DFT results

Compound	Symmetry	Method	Result
tetragonal AgTlTe	P4/nmm, tetragonal	DFT-r2SCAN	density 8.189 g/cm^3; average nearest-neighbor distance 3.101 Å; lattice parameter a 4.700 Å; unit cell dimension c 8.076 Å; minimum nearest-neighbour distance for Ag 2.920 Å
monoclinic Sc₈Li₃Mg	Cm, monoclinic	DFT-r2SCAN	density 2.430 g/cm^3; average nearest-neighbor distance 3.058 Å; lattice parameter a 6.736 Å; b-axis length 10.29 Å; unit cell dimension c 8.155 Å; conventional unit cell angle β 101.9 °